Calculated properties

Calculations on the gas-phase addition W((CH3)3CN)2(N(CH3)2)2 + CH3OH → W((CH3)3CNH)((CH3)3CN)(N(CH3)2)2(CH3O) with PW6B95-D3(BJ)//ωB97X-D3(BJ) (remark: not checked against measurements) yield a H(products) − H(reactants) at 298 K of -58.9 kJ/mol.
With HSE06 on r²SCAN+rVV10 geometries, we obtain for Cd-doped wurtzite ZnO with Cd on 8.33% of cation sites ((0001) film at +1% biaxial strain, one quasi-random Zn44Cd4O48 cell, lowest unconstrained path found for polarization reversal in 48 formula units) a computed E_g (at the transition state) of 2.36 eV.
With HSE06 (partly with r²SCAN force constants) + T-matrix and Boltzmann transport, we obtain for a substitutional Si impurity at the Te site in zinc telluride (charge -2, no free-carrier scattering) (remark: the same calculation in r2SCAN missed its lab check on dopants that give free carriers; the defect's scattering is probably a little low; the change in the bonds probably reaches beyond the atoms calculated) a threshold defect concentration (10% decrease in lattice thermal conductivity κ_lat, 300 K) of 2.9e+19 cm^-3 and a threshold defect concentration (50% decrease in lattice thermal conductivity κ_lat, 300 K) of 4.2e+20 cm^-3.
With ωB97M-V/C-PCM//B3LYP-D4, we obtain for rupture of the silicon–oxygen bond of the low-k organosilicate model compound Si(CH3)(OH)2-OSi(OH)3 by the combined action of H3PO4 and H3O⁺ in an aqueous medium (3 further explicit waters, etchant at 1 mol/L, its parts already together, an alternative to the lowest path found, associative path) (remark: this method missed its lab check) an overall free-energy barrier ΔG‡ (25 °C, largest climb from the reactants or any earlier minimum) of 80.1 kJ/mol.
Calculations on a Si atom (in SiH; bonded to H, and to 4 Ta of the surface) of the adsorbed product of the step SiH3* → SiH2* + H* (earlier: SiH4 dissociates at its bond to H) on bare Ta(110) (coverage 0.81 per nm²) with r²SCAN on r²SCAN+rVV10 geometries (remark: the product may have lower forms) yield an initial-state Bader charge of Si (no core hole) of 0.34 e, a Si Bader charge (core-hole state, incl. hole charge) of -0.37 e and a core-hole-induced increase in the adsorbate's Bader electron count (overestimates CT) of 1.37.
With HSE06 on r²SCAN+rVV10 geometries, we obtain for 2H-MoS2 (P63/mmc) containing 2.3×10²¹ cm⁻³ substitutional Cl_S defects (6.25% of S sites) (bulk layered crystal, periodic array of neutral dopants, at the undoped r2SCAN+rVV10 lattice, site symmetry 3m, no spin-orbit coupling) (remark: this method missed its lab check; another form is close in energy, and other methods may prefer it) a computed ΔE_g (undoped host, same electron density, jellium background) of -0.022 eV, a m*_opt (undoped host + jellium, same electron concentration) of 0.768 m_0 and an unscreened plasma energy ħω_p of the undoped host at the same electron density in jellium of 2.03 eV.
Calculations on an In atom (with a share of the trapped electrons; neighbours O at 2.12, 2.12, 2.22 and 2.51 Å; nearest metal In at 2.89 Å; 4.39 Å from the defect) at interstitial H (charge -1; as a hydroxyl; nearest metals Zn at 2.6 Å, In at 2.7 Å, In at 3.0 Å, In at 3.1 Å and In at 3.1 Å) in amorphous indium gallium zinc oxide with an atomic ratio of In:Ga:Zn = 2:1:1 with LAK ΔSCF on r²SCAN geometries (remark: not checked against measurements; a learned potential made the glass; metals trap two of the electrons, and in HSE06 such forms are almost never as stable as charge +1; includes a lasting rearrangement of the glass; without the cell's charged background, about 0.2 eV higher per unit of positive charge) yield an In 3d core-level binding energy shift relative to the In average in the defect-free film of -0.49 eV.
With ωB97M-V/SMD//B3LYP-D4, we obtain for the aqueous cleavage of the Sc-N bond of Sc(OH)F(H2O)-NHSc(OH)2(H2O) (a cluster model of ScN) by acid hydrolysis with H3O⁺ (3 further explicit waters, etchant at 1 mol/L, hydrolysis) (remark: this method missed its lab check; includes the metal's uptake of water; the metal may hold too few waters; forms with a further bridge, which can be much lower, were left out) a ΔE_elec of the reactant complex vs. separated reactants of -205.7 kJ/mol, an electronic energy of the transition state relative to the separated reactants (Sc-N breaks and H transfer) of -148.7 kJ/mol and a product complex (PC) electronic energy relative to infinitely separated reactants of -253.5 kJ/mol.